HSE06 ΔSCF on r2SCAN geometries gives a Ga atom (with a share of the trapped electrons; neighbours O at 1.88, 1.90 and 1.95 Å; nearest metal In at 2.63 Å; 1.7 Å from the defect) at an O vacancy (charge 0; the missing O was bonded to 1 In, 2 Ga and 1 Zn; nearest metals In at 1.6 Å, Ga at 1.7 Å, Ga at 2.3 Å, Zn at 2.8 Å and Ga at 3.4 Å) in non-crystalline In–Ga–Zn oxide with [In]:[Ga]:[Zn] = 2:3:1 (remark: not checked against measurements; a learned potential made the glass) a gallium 2p core-level binding energy minus its mean value in the film without defects of -0.68 eV.

HSE06 ΔSCF on r2SCAN geometries gives the nearest metal to an H on metal at an O vacancy holding one H (charge -1; with two electrons trapped on metals) in amorphous ternary oxide containing gallium and zinc in a mole ratio of 2 to 1 (remark: not checked against measurements; a learned potential made the glass; without the cell's charged background, about 0.2 eV higher per unit of positive charge; some sites may ionize in a larger cell; some sites include a lasting rearrangement of the glass) a Ga 2p XPS binding-energy shift from the element's average in the defect-free film (mean over 20 Ga-occupied sites) of -0.23 eV, a lowest Ga 2p chemical shift from the mean gallium binding energy in the defect-free film (20 sites where the atom is gallium) of -0.89 eV, a XPS binding-energy shift of Ga 2p from the gallium average in the defect-free film (highest value among 20 sites where the probed atom is Ga) of 0.51 eV, an average Ga 2p BE shift for the 11 sites with 3 O and 1 H nearest neighbors (vs. the Ga mean in the defect-free film) of -0.20 eV and an average Ga 2p BE shift for the 9 sites with 4 O and 1 H nearest neighbors (vs. the Ga mean in the defect-free film) of -0.27 eV.

r2SCAN ΔSCF gives a Ga atom (with a share of the trapped electrons; neighbours O at 1.86, 1.89 and 1.91 Å; nearest metal Ga at 2.40 Å; 1.43 Å from the defect) at an O vacancy with one H 2.2 Å away (charge -1; as H on metal; the missing O was bonded to 2 Ga and 1 Zn; the metals nearest to the vacant site are Ga at 1.4 Å, Ga at 1.6 Å, Zn at 2.4 Å, Ga at 2.7 Å and Zn at 3.1 Å) in amorphous ternary oxide containing gallium and zinc in a mole ratio of 5 to 1 (remark: not checked against measurements; a learned potential made the glass; metals trap two of the electrons; without the cell's charged background, about 0.2 eV higher per unit of positive charge) a gallium 2p core-level binding energy minus its mean value in the film without defects of -0.50 eV.

LAK ΔSCF on r2SCAN geometries predicts that a Ga atom (with a share of the trapped electrons; neighbours O at 1.89, 1.90 and 1.93 Å; nearest metal Zn at 2.53 Å; 1.65 Å from the defect) at an O vacancy (charge 0; the missing O was bonded to 1 In, 1 Ga and 1 Zn; nearest metals Zn at 1.5 Å, Ga at 1.7 Å, In at 2.5 Å, In at 3.1 Å and Ga at 3.4 Å) in non-crystalline In–Ga–Zn oxide with [In]:[Ga]:[Zn] = 3:2:1 (remark: not checked against measurements; a learned potential made the glass) has a gallium 2p core-level binding energy minus its mean value in the film without defects of -0.53 eV.

r2SCAN ΔSCF predicts that Mg on Ga's site next to a vacancy of As in zinc-blende GaAs in F-43m (charge 0, atom: Ga with 3 As at 2.53 to 2.54 Å and 1 Mg at 3.15 Å, 2.0 Å from the defect) (remark: such values missed their lab check, which had only other elements; one k-point can split like atoms by about 0.3 eV) has a Ga 2p core-level shift (CLS) referenced to the ideal bulk crystal of -0.28 eV, an initial-state contribution to the Ga 2p core-level shift relative to the perfect crystal of -0.12 eV and a ΔE_B(Ga 2p) due to final-state effects (vs. the pristine host) of -0.16 eV.

LAK ΔSCF on r2SCAN geometries predicts that a Ga atom (with a share of the trapped electrons; neighbours O at 1.93, 1.98 and 1.98 Å; nearest metal In at 2.66 Å; 1.83 Å from the defect) at an O vacancy (charge 0; the missing O was bonded to 1 In and 2 Ga; nearest metals In at 1.8 Å, Ga at 1.8 Å, Ga at 3.0 Å, Ga at 3.1 Å and Ga at 3.5 Å) in amorphous ternary oxide containing indium and gallium in a mole ratio of 1 to 5 (remark: not checked against measurements; a learned potential made the glass) has a gallium 2p core-level binding energy minus its mean value in the film without defects of -0.02 eV.

HSE06 ΔSCF predicts that a Ga atom (bonded to 2 N at 2.14 to 2.17 Å with an angle of 96°; 2.3 Å from the defect's centre; 0.2 Å into the GaN from the interface at the Ga face (0001) of GaN) at an N vacancy (charge -1; 1.3 Å into the GaN from the interface at the Ga face (0001) of GaN) in a stack of SiO2/GaN (polar faces) (remark: atoms' shifts narrowly missed their lab check; one small model of the interface; atoms move off their sites) has a Ga 2p core-level shift (CLS) referenced to the same atom in the defect-free cell of -2.03 eV.

r2SCAN ΔSCF on HSE06 geometries predicts that a Ga atom (bonded to 3 N at 1.97 to 2.08 Å and 1 Ga at 2.66 Å; 1.8 Å from the defect's centre; 6.1 Å into the GaN from the interface at the Ga face (0001) of GaN) at an N vacancy (charge -1; 6.2 Å into the GaN from the interface at the N face (000-1) of GaN) in a stack of pseudomorphic Al0.25Ga0.75N on GaN(0001) (remark: atoms' shifts narrowly missed their lab check; one small model of the interface; the alloy is an ordered stand-in) has a Ga 2p binding energy shift referenced to the average in the interior of defect-free GaN of -0.85 eV.

r2SCAN ΔSCF gives a Ga atom (with a share of the trapped electrons; neighbours O at 1.85, 1.86 and 2.00 Å; nearest metal In at 2.79 Å; 1.47 Å from the defect) at an O vacancy (charge 0; the missing O was bonded to 2 In and 1 Ga; nearest metals Ga at 1.5 Å, In at 1.8 Å, In at 2.3 Å, Ga at 3.4 Å and Ga at 3.4 Å) in amorphous ternary oxide containing indium and gallium in a mole ratio of 1 to 2 (remark: not checked against measurements; a learned potential made the glass) a gallium 2p core-level binding energy minus its mean value in the film without defects of -0.43 eV.

r2SCAN ΔSCF predicts that Ir on Ga's site in β-Ga2O3 in C2/m (charge 0, on the Ga site with 6 O at 1.94 to 2.07 Å, atom: Ga with 6 O at 1.93 to 2.06 Å, 3.1 Å from the defect) (remark: such values missed their lab check, which had only other elements) has a Ga 2p binding energy shift with respect to the corresponding site in the pristine bulk of -0.14 eV, a Ga 2p XPS chemical shift vs. the mean of all gallium sites in the defect-free crystal of -0.18 eV, an initial-state contribution to the Ga 2p core-level shift relative to the same site in the perfect crystal of -0.08 eV and a screening contribution to the Ga 2p binding-energy shift with respect to the corresponding site in the pristine crystal of -0.06 eV.